DFT results

According to SevenNet-0 (machine-learned potential), Al1 Cu2 Hf1 [#194] (remark: without LO-TO splitting) has a highest phonon wavenumber at q = 0 (without LO–TO splitting) of 317 cm⁻¹. At the rVV10 level, F8 O1 W2 [#12] (+3.6% biaxial strain in the (001) plane) (remark: without LO-TO splitting) shows a highest phonon wavenumber at q = 0 (without LO–TO splitting) of 807 cm⁻¹. At the PET-OMAD-S+D3(BJ) (machine-learned potential) level, F1 N3 O2 S1 [#9] (remark: without LO-TO splitting) shows a highest phonon wavenumber at q = 0 (without LO–TO splitting) of 2285 cm⁻¹. At the PET-OMAD-S (machine-learned potential) level, BaTiTa2O8 [P-3m1] (on the lattice of BaTiV2O8) (remark: without LO-TO splitting) shows a highest phonon wavenumber at q = 0 (without LO–TO splitting) of 1059 cm⁻¹. At the DFT-HSE06 level, Zn2Si [R-3m] (remark: without LO-TO splitting) shows a highest phonon wavenumber at q = 0 (without LO–TO splitting) of 384 cm⁻¹. According to PET-MAD-S 1.6 (machine-learned potential), Al2 S1 Se1 [#31] (remark: without LO-TO splitting) has a highest phonon wavenumber at q = 0 (without LO–TO splitting) of 465 cm⁻¹. At the DFT-PBEsol level, Ba1 Bi1 Hg1 Rb1 [#216] (remark: without LO-TO splitting) shows a highest phonon wavenumber at q = 0 (without LO–TO splitting) of 90 cm⁻¹. At the DFT-PBEsol level, Au4 Cs2 K1 Rb1 Se4 [#44] (+1% uniaxial strain along [100]) (remark: without LO-TO splitting) shows a highest phonon wavenumber at q = 0 (without LO–TO splitting) of 235 cm⁻¹. At the rev-vdW-DF2 level, Pt3 S2 Se4 [#156] (remark: without LO-TO splitting) shows a highest phonon wavenumber at q = 0 (without LO–TO splitting) of 309 cm⁻¹. At the DFT-PBEsol level, Nb1 P2 Ti1 [#164] (on the lattice of TiWP2) (remark: without LO-TO splitting) shows a highest phonon wavenumber at q = 0 (without LO–TO splitting) of 425 cm⁻¹. At the DFT-HSE06 level, Ni1 Se4 W1 [#13] (remark: without LO-TO splitting) shows a highest phonon wavenumber at q = 0 (without LO–TO splitting) of 267 cm⁻¹. At the PET-OMat-S (machine-learned potential) level, Cu2 O6 Si1 Sn1 [#25] (+0.75% shear strain between [100] and [010]) (remark: not the ground state; without LO-TO splitting) shows a highest phonon wavenumber at q = 0 (without LO–TO splitting) of 893 cm⁻¹. According to rVV10, α-MgCl2 [#166] (+5.4% shear strain between [1-100] and [11-20]) (remark: without LO-TO splitting) has a highest phonon wavenumber at q = 0 (without LO–TO splitting) of 338 cm⁻¹. At the rVV10 level, InSeH [P-1] (on the lattice of AuSeH) (remark: without LO-TO splitting) shows a highest phonon wavenumber at q = 0 (without LO–TO splitting) of 3976 cm⁻¹. According to DFT-PBEsol, C3 Mo3 Ti2 W1 [#156] (remark: without LO-TO splitting) has a highest phonon wavenumber at q = 0 (without LO–TO splitting) of 679 cm⁻¹. According to DFT-HSE06, Cd3 Hg1 S3 Te1 [#160] (remark: without LO-TO splitting) has a highest phonon wavenumber at q = 0 (without LO–TO splitting) of 264 cm⁻¹. At the DFT-PBEsol level, Ag2 Au1 Mn1 S4 [#121] (remark: without LO-TO splitting) shows a highest phonon wavenumber at q = 0 (without LO–TO splitting) of 401 cm⁻¹. At the DFT-PBEsol level, Cs1 F6 Li1 Zn1 [#149] (+4.5% shear strain between [11-20] and [1-100]) (remark: without LO-TO splitting) shows a highest phonon wavenumber at q = 0 (without LO–TO splitting) of 477 cm⁻¹. According to DFT-PBEsol, Ge1 O4 Ti1 [#119] (remark: without LO-TO splitting) has a highest phonon wavenumber at q = 0 (without LO–TO splitting) of 743 cm⁻¹. According to DFT-r2SCAN, Cu2 Ni1 [#164] (+2.25% uniaxial strain along [11-20], other dimensions held) (remark: without LO-TO splitting) has a highest phonon wavenumber at q = 0 (without LO–TO splitting) of 255 cm⁻¹. According to DFT-PBEsol, Cu1 Rh1 [#38] (remark: without LO-TO splitting) has a highest phonon wavenumber at q = 0 (without LO–TO splitting) of 249 cm⁻¹. According to PET-OMat-S (machine-learned potential), Ge1 Mg1 P2 [#115] (remark: without LO-TO splitting) has a highest phonon wavenumber at q = 0 (without LO–TO splitting) of 371 cm⁻¹. At the DFT-HSE06 level, L21 NbRu2Al (remark: without LO-TO splitting) shows a highest phonon wavenumber at q = 0 (without LO–TO splitting) of 312 cm⁻¹. According to SevenNet-0 (machine-learned potential), Ba1 O4 Sr3 [#221] (-1% biaxial strain in the (001) plane) (remark: without LO-TO splitting) has a highest phonon wavenumber at q = 0 (without LO–TO splitting) of 289 cm⁻¹. At the optPBE-vdW level, InGaSe2Te [Cm] (-0.75% biaxial strain in the (001) plane) (remark: without LO-TO splitting) shows a highest phonon wavenumber at q = 0 (without LO–TO splitting) of 274 cm⁻¹. According to DFT-r2SCAN, Mg1 N1 S1 Sc1 [#123] (remark: without LO-TO splitting) has a highest phonon wavenumber at q = 0 (without LO–TO splitting) of 465 cm⁻¹. At the PET-OMAD-S (machine-learned potential) level, P4 Ru1 [#14] (on the lattice of CdP4) (remark: without LO-TO splitting) shows a highest phonon wavenumber at q = 0 (without LO–TO splitting) of 378 cm⁻¹. At the DFT-r2SCAN level, Hf3 Mn2 Pd1 [#123] (remark: without LO-TO splitting) shows a highest phonon wavenumber at q = 0 (without LO–TO splitting) of 261 cm⁻¹. According to PET-MAD-S 1.6+D3(BJ) (machine-learned potential), Cd1 Mg3 Se6 Zn2 [#156] (remark: without LO-TO splitting) has a highest phonon wavenumber at q = 0 (without LO–TO splitting) of 338 cm⁻¹. According to MACE-MPA-0 (machine-learned potential), Heusler FeCo2Ge [Fm-3m] (+1.6% uniaxial strain along [111]) (remark: without LO-TO splitting) has a highest phonon wavenumber at q = 0 (without LO–TO splitting) of 222 cm⁻¹. According to BEEF-vdW, Ag5Y [P4/mmm] (remark: without LO-TO splitting) has a highest phonon wavenumber at q = 0 (without LO–TO splitting) of 143 cm⁻¹. According to DFT-PBEsol, As2 Hf1 Ir2 Zr1 [#115] (remark: without LO-TO splitting) has a highest phonon wavenumber at q = 0 (without LO–TO splitting) of 243 cm⁻¹.